1. Al at the Ir Σ3 (112)[1-10] symmetric tilt GB (fcc), Ir-site substitution, d = 0.5 Å from the GB plane, GB area per solute 0.72 nm²: r2SCAN (remark: this method missed its lab check) E_seg vs. substitutional solute in bulk Ir (E_seg < 0: segregation favored) 0.02 eV